Within r2SCAN ΔSCF on r2SCAN+rVV10 geometries, an N atom (in N2O; bonded to N, and to C of the surface; accepting an H bond from O) of reacted N2O (turned into CH3N2O (with CH3 from the slab, on Si)) on α-cristobalite SiO2(101) surface with 2.4 OSi(CH3)3 and 2.4 OH groups per nm² (surface coverage 0.61 nm⁻²) (remark: its lab check passed, but had no case like this; one of several forms of this termination; other products may be lower; less sure, as electrons probably drifted into a level that the hole pulls down) is found to have a N 1s core ionization energy (relative to the vacuum level of the surface with no adsorbate, calibrated using one experimental peak) of 405.15 eV.
An N atom (in C8H25HfN4; bonded to H, 2 C and Hf) of reacted Hf(NMe2)4 (turned into C8H25HfN4 (with H from the slab, on O and Ti)) on hydroxyl-covered anatase TiO2(001) with a terminal OH density of 4.7 × 10¹⁴ cm⁻² (surface coverage 0.78 nm⁻²) was studied in HSE06 ΔSCF on r2SCAN+rVV10 geometries (remark: its lab check passed, but had no case like this; the real surface's full reconstruction is left out; other products may be lower), where its N 1s core ionization energy (relative to the vacuum level of the surface with no adsorbate, calibrated using one experimental peak) equals 405.18 eV.
An N atom (in CH3N; bonded to C, and to 3 Mo of the surface) of the adsorbed product of the step NMe2* → NMe* + CH3* (earlier: NMe2 is adsorbed alone) on bare Mo(110) (coverage 0.89 per nm²) was studied in PBEsol ΔSCF on r2SCAN+rVV10 geometries (remark: its lab check passed, but had no case like this; the product may have lower forms), where its N 1s binding energy (referenced to the Fermi level, calibrated to one measured line) equals 397.59 eV.
Within r2SCAN ΔSCF on r2SCAN+rVV10 geometries, an N atom (in C10H24MoN3; bonded to 2 C and Mo) of the adsorbed product of the step N-H* + Mo(NtBu)2(NMe2)2 → N-Mo(NtBu)2(NMe2)* + HNMe2 on β-Si3N4(0001) with 6.0 NH2 and 6.0 NH per nm² (coverage 0.67 per nm²) (remark: its lab check passed, but had no case like this; the product may have lower forms) is found to have a N 1s core ionization energy (relative to the vacuum level of the surface with no adsorbate, calibrated using one experimental peak) of 402.31 eV, a N 1s binding energy shift relative to the substrate peak of 1.89 eV, a N 1s initial-state shift vs. the substrate line of 1.94 eV and a final-state (screening) contribution to the N 1s binding energy shift from the substrate line of -0.05 eV.
Within PBEsol ΔSCF on r2SCAN+rVV10 geometries, an N atom (bonded to H, N and C; donating an H bond to O) of intact adsorbed benzotriazole on amorphous HfO2 surface with OH at an areal density of 6.7 nm⁻² (surface coverage 0.84 nm⁻²) (remark: its lab check passed, but had no case like this; one small patch, and a learned potential made the glass) is found to have a N 1s core ionization energy (relative to the vacuum level of the surface with no adsorbate, calibrated using one experimental peak) of 405.74 eV.
Within r2SCAN ΔSCF on r2SCAN+rVV10 geometries, TiN(111), with a full layer of O in the places of the next N (remark: its lab check passed, but had no case like this; an idealized termination) is found to have a N 1s XPS peak position in the bulk (interior line, binding energy from the Fermi level, calibrated to one measured peak) of 397.22 eV.
Within PBEsol ΔSCF on r2SCAN+rVV10 geometries, an N atom (bonded to 2 H and N, and to Ru of the surface; one of 2 alike) of intact adsorbed N2H4 on clean (110) surface of RuAl (surface coverage 1.00 nm⁻²) (remark: its lab check passed, but had no case like this) is found to have a N 1s binding energy (referenced to the Fermi level, calibrated to one measured line) of 401.19 eV.
Within PBEsol ΔSCF on r2SCAN+rVV10 geometries, an N atom (in C2H6N; bonded to 2 C, and to 2 Ru of the surface) of the adsorbed product of the step SiMe3* → SiMe2* + Me* (earlier: SiMe3(NMe2) dissociates at its bond to NMe2) on pristine Ru(0001) (surface coverage 0.99 nm⁻²) (remark: its lab check passed, but had no case like this; the product may have lower forms) is found to have a N 1s binding energy (referenced to the Fermi level, calibrated to one measured line) of 398.69 eV.
Within PBEsol ΔSCF on r2SCAN+rVV10 geometries, an N atom (bonded to H and 2 C) of intact adsorbed pyrrole on bare CoSi2(111), ending in a Si-Co-Si trilayer (coverage 0.91 per nm²) (remark: its lab check passed, but had no case like this) is found to have a N 1s binding energy (referenced to the Fermi level, calibrated to one measured line) of 399.93 eV.
Within HSE06 ΔSCF on r2SCAN+rVV10 geometries, an N atom (in C4H12NSi; bonded to 2 C and Si, and to Al of the surface) of reacted SiMe2(NMe2)2 (split into C4H12NSi (on Al and O) and C2H6N (on Al)) on bare α-Al2O3(0001) (coverage 0.73 per nm²) (remark: its lab check passed, but had no case like this; other products may be lower) is found to have a N 1s core ionization energy (relative to the vacuum level of the surface with no adsorbate, calibrated using one experimental peak) of 404.70 eV.